First-principles data

YAlN2 [Pna21], (010) surface, 7.0 Å film
functional: GGA-PBEsol
ionisation energy: 4.03 eV

In2ZrSe3 [No. 11], two-dimensional structure, 1L
functional: r2SCAN+rVV10
ionisation energy: 4.41 eV

La2ZnPtO6 [R-3], (11-20) surface, 5.7 Å film
functional: HSE
ionisation energy: 6.39 eV

(11-20) wurtzite CdO surface, 9.1 Å thick layer
functional: PBEsol+D3
ionisation energy: 5.93 eV

Sc2S3 [P-3m1], sheet, 3 layers
functional: rev-vdW-DF2
ionisation energy: 6.99 eV

In4P3Sb [R3m], (11-20) surface, 10.7 Å film
functional: DFT-LDA
ionisation energy: 5.04 eV

(100) NaCaClBr2 surface [No. 63], 6.2 Å thick layer
functional: GGA-PBEsol
ionisation energy: 5.67 eV

(100) KAuTe2 surface [No. 127], 16.1 Å thick layer
functional: r²SCAN
ionisation energy: 5.29 eV

USeO5 [P21/m], sheet, 2 layers
functional: HSE06+D3(BJ)
ionisation energy: 8.09 eV

(010) TeO2 surface [No. 46], 13.1 Å thick layer
functional: GGA-PBEsol
ionisation energy: 6.66 eV

(11-20) CdHg3Te4 surface [No. 160], 6.9 Å thick layer
functional: r2SCAN+D3(BJ)-ATM
ionisation energy: 5.17 eV

ZrPt4S5Se5 [No. 8], two-dimensional structure, 2-layer
functional: r2SCAN+D3(BJ)-ATM
remark: doubtful
ionisation energy: 5.81 eV

(010) LaSbP2 surface [No. 8], 7.9 Å thick layer
functional: r²SCAN
ionisation energy: 4.56 eV

BiSbSe3 [Pmn21], sheet, 2 layers
functional: HSEsol
ionisation energy: 5.60 eV

SnBiSbTe4, two-dimensional structure
functional: r²SCAN
ionisation energy: 5.09 eV

Li2TlAsS4 [I-42m], (100) surface, 13.2 Å film
functional: TM
ionisation energy: 5.96 eV

NaBaHgBi [F-43m], (110) surface, 11.3 Å film
functional: r²SCAN
ionisation energy: 3.33 eV

(010) honeycomb Li2IrO3 surface, 12.6 Å thick layer
functional: HSE
remark: doubtful: this k-mesh is coarse for a metal
ionisation energy: 6.20 eV

RhAsTe [P213], (001) surface, 6.2 Å film
functional: DFT-LDA
ionisation energy: 5.06 eV

BaIrO5 [P-1], (001) surface, 13.2 Å film
functional: HSE12s
ionisation energy: 5.65 eV

CdSn2O2Br2 [C2/m], sheet, 2 layers
functional: r2SCAN+rVV10
ionisation energy: 6.04 eV

(100) Cs2CuAuCl2Br4 surface [No. 139], 3.7 Å thick layer
functional: HSEsol
ionisation energy: 6.30 eV

(11-20) InAl4P4As surface [No. 160], 5.9 Å thick layer
functional: GGA-PBEsol
ionisation energy: 5.50 eV

BaPo [Fm-3m], (110) surface, 7.5 Å film
functional: r²SCAN
ionisation energy: 3.64 eV